- Ca₃Ag₄Al₇ (Immm): r2SCAN ρ 4.35 g/cc, energy relative to the most stable decomposition products 57 meV atom⁻¹, energy of cohesion 3.33 eV/atom, DOS at the Fermi level 0.41 per eV per atom
- magnesium tetraboride (Pnma): r2SCAN+rVV10 ρ 2.53 g/cc, energy relative to the most stable decomposition products -3 meV atom⁻¹, energy of cohesion 5.58 eV/atom [measured: density 2.495 g/cm³ (pycnometry)]
- Ag₃SbTe₃ (R3̄): r2SCAN+rVV10 ρ 7.24 g/cc, energy relative to the most stable decomposition products 36 meV atom⁻¹, energy of cohesion 2.89 eV/atom
- Na₃BeH₅ (I4/mcm): r2SCAN+rVV10 ρ 1.43 g/cc, energy relative to the most stable decomposition products 6 meV atom⁻¹, energy of cohesion 2.42 eV/atom
- PrAsTe (Pnma): HSE06 ρ 6.89 g/cc, energy relative to the most stable decomposition products -63 meV atom⁻¹
- strontium polonide (Fm3̄m): r2SCAN ρ 6.11 g/cc, energy relative to the most stable decomposition products -370 meV atom⁻¹, energy of cohesion 3.76 eV/atom [measured: density 6.3 g/cm³ (halite type)]
- WRu₅Si₄ (R3̄m): r2SCAN ρ 10.25 g/cc, energy relative to the most stable decomposition products 154 meV atom⁻¹, energy of cohesion 6.20 eV/atom, DOS at the Fermi level 0.49 per eV per atom
- Ag2PdP2O7 (C2/c): r2SCAN+rVV10 ρ 5.21 g/cc, energy relative to the most stable decomposition products -16 meV atom⁻¹, energy of cohesion 4.71 eV/atom
- La₂PtGe₃ (P3̄m1): r2SCAN ρ 8.23 g/cc, energy relative to the most stable decomposition products -35 meV atom⁻¹, energy of cohesion 5.26 eV/atom, DOS at the Fermi level 0.36 per eV per atom
- EuPdH3 (Pm-3m): r2SCAN ρ 7.98 g/cc, energy relative to the most stable decomposition products -33 meV atom⁻¹, energy of cohesion 3.25 eV/atom, DOS at the Fermi level 0.26 per eV per atom
- GaCr₅Se₈ (C2/m): r2SCAN ρ 5.32 g/cc, energy relative to the most stable decomposition products 69 meV atom⁻¹, energy of cohesion 3.63 eV/atom
- Ca5Al2Bi6 (Pbam): r2SCAN ρ 6.22 g/cc, energy relative to the most stable decomposition products -4 meV atom⁻¹, energy of cohesion 3.16 eV/atom, DOS at the Fermi level 0.18 per eV per atom
- Ga₂SiO₅ (Pnnm): r2SCAN ρ 4.42 g/cc, energy relative to the most stable decomposition products 19 meV atom⁻¹, energy of cohesion 5.49 eV/atom
- Li₂CaO₂ (P3̄m1): r2SCAN+rVV10 ρ 2.76 g/cc, energy relative to the most stable decomposition products 27 meV atom⁻¹, energy of cohesion 4.72 eV/atom
- B2 iron monoaluminide, spin polarization neglected: r2SCAN ρ 5.99 g/cc, energy of cohesion 4.20 eV/atom, DOS at the Fermi level 1.362 per eV per atom [measured: FeAl (Pm-3m): density 5.6 g/cm³]
- HfTi5C5 (C2/m): r2SCAN ρ 6.24 g/cc, energy relative to the most stable decomposition products 75 meV atom⁻¹, energy of cohesion 7.09 eV/atom, DOS at the Fermi level 0.34 per eV per atom
- half-Heusler YNiBi: r2SCAN+rVV10 ρ 8.94 g/cc, energy relative to the most stable decomposition products 4 meV atom⁻¹, energy of cohesion 4.68 eV/atom
- MgFeIr (Imma): r2SCAN ρ 9.80 g/cc, energy relative to the most stable decomposition products 49 meV atom⁻¹, energy of cohesion 4.74 eV/atom, DOS at the Fermi level 0.55 per eV per atom
- RbNiCoF₆ (Imma): r2SCAN+U ρ 3.97 g/cc, energy relative to the most stable decomposition products 12 meV atom⁻¹
- LaMnSi₂ (Cmcm): revTPSS ρ 5.73 g/cc, DOS at the Fermi level 0.29 per eV per atom
- MnRu3Ge8 (P4/mmm): r2SCAN ρ 8.01 g/cc, energy relative to the most stable decomposition products 138 meV atom⁻¹, energy of cohesion 4.52 eV/atom, DOS at the Fermi level 0.33 per eV per atom
- Cu₂CdSiTeS₃ (Cm): r2SCAN ρ 4.83 g/cc, energy relative to the most stable decomposition products 58 meV atom⁻¹, energy of cohesion 3.58 eV/atom
- Sn₃Se₄ (Cmmm): r2SCAN+rVV10 ρ 5.81 g/cc, energy relative to the most stable decomposition products 60 meV atom⁻¹, energy of cohesion 3.41 eV/atom, DOS at the Fermi level 0.37 per eV per atom
- Y₂CuSe (Cmcm): r2SCAN ρ 5.78 g/cc, energy relative to the most stable decomposition products 13 meV atom⁻¹, energy of cohesion 4.81 eV/atom, DOS at the Fermi level 0.52 per eV per atom
- BaThSb₂ (R3̄m): r2SCAN ρ 6.68 g/cc, energy relative to the most stable decomposition products -83 meV atom⁻¹, energy of cohesion 4.55 eV/atom
- Ti₃Mo₂Si₃ (Amm2): r2SCAN ρ 5.91 g/cc, energy relative to the most stable decomposition products 93 meV atom⁻¹, energy of cohesion 5.54 eV/atom, DOS at the Fermi level 0.59 per eV per atom
- Sm₂PdO₄ (P2₁/c): r2SCAN ρ 8.03 g/cc, energy relative to the most stable decomposition products 16 meV atom⁻¹
- HfVSi (I4/mmm): r2SCAN ρ 8.95 g/cc, energy relative to the most stable decomposition products 18 meV atom⁻¹, energy of cohesion 6.00 eV/atom, DOS at the Fermi level 0.41 per eV per atom
- Zr₃MoN₄ (Pm3̄m): r2SCAN ρ 7.57 g/cc, energy relative to the most stable decomposition products 116 meV atom⁻¹, energy of cohesion 6.73 eV/atom, DOS at the Fermi level 0.32 per eV per atom
- NiAs-type ScTe (P63/mmc): r2SCAN ρ 5.58 g/cc, energy relative to the most stable decomposition products -12 meV atom⁻¹, energy of cohesion 4.49 eV/atom, DOS at the Fermi level 0.69 per eV per atom [measured: density 5.65 g/cm³ (hexagonal, 298 K)]
- Ti₂VPt₅ (Ibam): r2SCAN ρ 15.41 g/cc, energy relative to the most stable decomposition products 27 meV atom⁻¹, energy of cohesion 6.19 eV/atom, DOS at the Fermi level 0.64 per eV per atom
- diholmium trisulfide (Pnma): HSE06+D3 ρ 7.02 g/cc, energy relative to the most stable decomposition products -63 meV atom⁻¹ [measured: Ho2S3 (monoclinic, P21/m): density 5.92 g/cm³]